Task: estimate the DFT (r2SCAN) result for LiIrCl$_{6}$ (space group C2, monoclinic).
Answer: mean Ir spin magnetic moment including the spin polarization it induces 1.83 μ_B

Task: estimate the DFT (r2SCAN) result for Tl$_{2}$MgRh$_{3}$F$_{12}$ (space group R$\bar{3}$m, rhombohedral).
Answer: mean Rh spin magnetic moment including the spin polarization it induces 0.33 μ_B

Q: What does r2SCAN+U give for Na$_{2}$Cu$_{2}$Si$_{4}$O$_{11}$·2H$_{2}$O (space group P$\bar{1}$, triclinic)?
A: The mean Cu spin magnetic moment including the spin polarization it induces is 1 μ_B.

Q: What does DFT (r2SCAN) give for Mn$_{3}$Ir (space group P6$_{3}$/mmc, hexagonal)?
A: The mean Mn spin magnetic moment including the spin polarization it induces is 3.91 μ_B.

Task: estimate the r2SCAN+U result for RaNi$_{3}$V$_{2}$O$_{8}$(OH)$_{2}$ (space group R$\bar{3}$m, rhombohedral) (remark: Some of its fitted couplings may be false, so none of these values can be relied on).
Answer: mean Ni spin magnetic moment including the spin polarization it induces 2 μ_B

Q: What does DFT (r2SCAN) give for KTlReF$_{6}$ (space group P$\bar{3}$1c, trigonal)?
A: The mean Re spin magnetic moment including the spin polarization it induces is 3 μ_B.

Q: What does r2SCAN+U give for LiMnAlF$_{6}$ (space group P$\bar{3}$1c, trigonal)?
A: The mean Mn spin magnetic moment including the spin polarization it induces is 5 μ_B.

Q: What does DFT (r2SCAN) give for Cr$_{2}$VS$_{4}$ (space group Cm, monoclinic)?
A: The mean V spin magnetic moment including the spin polarization it induces is 2.3 μ_B.

Task: estimate the r2SCAN+rVV10 result for C$_{22}$H$_{22}$CuN$_{8}$O$_{4}$ (space group P$\bar{1}$, triclinic).
Answer: mean Cu spin magnetic moment including the spin polarization it induces 1 μ_B

Task: estimate the DFT (r2SCAN) result for Cu$_{3}$MgFe$_{2}$O$_{8}$ (space group R$\bar{3}$m, rhombohedral).
Answer: mean Fe spin magnetic moment including the spin polarization it induces 2.5 μ_B

Q: What does r2SCAN+U+rVV10 give for RbFe$_{2}$AuCl$_{8}$ (space group P$\bar{1}$, triclinic)?
A: The mean Fe spin magnetic moment including the spin polarization it induces is 5 μ_B.

Q: What does DFT (r2SCAN) give for SrPtIrO$_{6}$ (space group P312, trigonal)?
A: The mean Ir spin magnetic moment including the spin polarization it induces is 3 μ_B.

Task: estimate the DFT (r2SCAN) result for Ca2CrRuO6 (calcium chromium ruthenium oxide) (space group P21/c).
Answer: mean Cr spin magnetic moment including the spin polarization it induces 2.65 μ_B and mean Ru spin magnetic moment including the spin polarization it induces 2.65 μ_B

Task: estimate the r2SCAN+U result for K$_{2}$MnO$_{4}$ (space group Pnma, orthorhombic).
Answer: mean Mn spin magnetic moment including the spin polarization it induces 1 μ_B

Task: estimate the r2SCAN+U result for Ag$_{2}$VO(P$_{2}$O$_{7}$) (space group P2$_{1}$/c, monoclinic).
Answer: mean V spin magnetic moment including the spin polarization it induces 1 μ_B

Q: What does DFT (r2SCAN) give for CaMnNiAs$_{2}$ (space group I$\bar{4}$m2, tetragonal)?
A: The mean Mn spin magnetic moment including the spin polarization it induces is 3.5 μ_B.